Computed values

formula, symmetry, case, method, remark, result, measured
AgSbTe2, R-3m, "(11-20)-oriented surface, film thickness 8.7 Å", GGA-PBE, -, E_vac − E_CBM 3.97 eV, -
trigonal Se, -, "Sb_Se, biaxial ε∥ = +1.6% on (0001), doping level 1/27", GGA-PBEsol, -, "a-axis lattice constant 4.123 Å; unit-cell edge length c 5.092 Å; ⟨dNN⟩ (dopant site, 2-fold coordination) 2.671 Å; lattice volume change on a per-atom basis 0.421 %", -
ordered Al0.75Ga0.25As0.75Sb0.25, Pm, -, rSCAN, doubtful, harmonic average of the effective mass of holes over crystal directions 0.344 m_0, -
BiSbN2F2, C2/c, -, PBE+D3(BJ), -, polycrystalline shear modulus in the Voigt-Reuss-Hill approximation 37.40 GPa; polycrystalline Young's modulus (Hill) 94.51 GPa; Poisson's ratio (Voigt–Reuss–Hill average) 0.263, -
ordered W0.5Mo0.5STe, P3m1, "Sb_Te (next to 3 Mo), site fraction 1/8", SevenNet-l3i5+D3(BJ) (machine-learned potential), -, substitution energy 0.26 eV, -
TaNb2Si9C12, P31m, -, LDA, doubtful: it includes the strain energy of another functional's geometry, formation energy referenced to the P3m1 phases of TaSi3C4 and NbSi3C4 0.147 meV/atom, -
ordered YSc0.5Ga0.5N2, R3m, "(11-20)-oriented surface, film thickness 4.9 Å", r²SCAN+rVV10, -, surface formation energy 2.61 J m-2, -
niobium vanadium silicide NbV2Si6, C222, "(001)-oriented surface, film thickness 12.8 Å", PET-OMAD-S (machine-learned potential), -, surface formation energy 2.19 J m-2, -
CsCl-type IrAl, -, "(110)-oriented surface, film thickness 12.7 Å", GGA-PBE, -, electron work function 5.00 eV, -
ordered InTe0.5Se0.5, Cm, "two-dimensional (2D) nanosheet, 1L", r²SCAN+rVV10, -, E_vac − E_CBM 4.11 eV, -
Mn5Si3-type Mo5Si3, -, -, WC, -, density of electronic states g(E) within roughly 0.4 eV on either side of the Fermi level 0.836 states/eV per atom, -
lanthanum yttrium nitride LaY3N4, Pm-3m, -, r²SCAN, -, formation energy -1.84 eV atom⁻¹, -
ordered In0.5Ga0.5Te, P2/m, -, LDA, doubtful: it includes the strain energy of another functional's geometry, formation energy -0.25 eV atom⁻¹, -
TaMoS3Se, P3m1, "neutral S_Ta, 24 atoms per supercell", GGA-PBEsol, -, density of electronic states g(E) within roughly 0.4 eV on either side of the Fermi level 0.157 states/eV per atom, -
LiNO3, R-3c, -, r²SCAN, doubtful: it includes the strain energy of another functional's geometry, formation energy -1.04 eV atom⁻¹, formation enthalpy = -115.47 kcal/mol (298 K)
ordered W0.25Mo0.75S1.75Se0.25, P3m1, "Re_Mo (site 3 of 3), dopant: Re, 16.7%", GGA-PBE, doubtful, total spin moment per cell 0.456 μ_B; maximum site-projected spin moment 0.440 μ_B, -
FeB-type TiSi, -, "(100)-oriented surface, film thickness 9.7 Å", vdW-DF-C09, -, electron work function 2.80 eV, -
gold oxide Au2O3, Fdd2, -, LDA, -, calculated largest eigenvalue gap in the neighborhood of the Fermi level 0.735 eV; calculated highest occupied to lowest unoccupied eigenvalue gap 0.735 eV, -
PdSn, -, "(100) film, about 9 Å thick, with Si for the outermost Sn", GGA-PBE, -, electron work function 4.67 eV, -
2H-BaMnO3, P6_3/mmc, -, GGA-PBEsol, -, formation energy -2.35 eV atom⁻¹, -
MgCdTe2, P3m1, -, HSEsol, -, calculated largest eigenvalue gap in the neighborhood of the Fermi level 2.137 eV; calculated highest occupied to lowest unoccupied eigenvalue gap 2.137 eV, -
TiSnS3Te, P3m1, "-0.5% biaxial strain in the (0001) plane, indexed on the ordered cell", LDA, -, density of electronic states g(E) within roughly 0.4 eV on either side of the Fermi level 0.205 states/eV per atom, -
cesium palladium carbide Cs2PdC2, P-3m1, "(11-20)-oriented surface, film thickness 5.7 Å", GGA-PBE, -, ionization potential (IP) 1.55 eV, -
lead chromium oxide PbCrO4, Cmmm, "(010)-oriented surface, film thickness 6.7 Å", GGA-PBEsol, -, surface formation energy 0.50 J m-2, -